DFT results

| compound | space group | system | theory | remark | result |
|---|---|---|---|---|---|
| CuAl2 | I4/mcm | jump of one host Cu atom into a neighboring Cu vacancy, 2.4 Å jump with fractional vector 0, 0, -0.5 | RPBE + a wind-force scattering model | the same calculation in r2SCAN missed its lab check | wind effective charge–resistivity product K for current along the hop direction (negative if the atom is pushed with the electrons) -145 micro-ohm cm |
| the third intermediate in the aqueous cleavage of the Si-N bond of SiF3-NHSiH3 (a cluster model of silicon nitride) by water (helped by NH4⁺) | - | 3 further explicit waters, etchant at 1 mol/L, associative path; at this point: adduct | B3LYP-D4/C-PCM | - | Si-N bond distance (bond to the leaving group) 1.962 angstrom; new-bond length d(Si–O) 1.638 angstrom; ∠(new ligand–central atom–leaving group) 88 ° |